Simulation summary

At the r2SCAN level, a Zn atom (bonded to 4 O; 3.12 Å from the defect) at an O vacancy (charge 0; the missing O was bonded to 2 In and 1 Zn; nearest metals Zn at 1.7 Å, In at 1.8 Å, In at 2.2 Å, Zn at 2.7 Å and Zn at 3.1 Å) in glassy InGaZnO₄ (remark: not checked against measurements; a learned potential made the glass; with the core hole its sign may differ) shows an initial-state Zn 1s binding-energy shift (relative to its element's mean in the defect-free film) of -0.28 eV and an initial-state Zn 1s binding-energy shift (relative to the same atom without the defect) of 0.07 eV.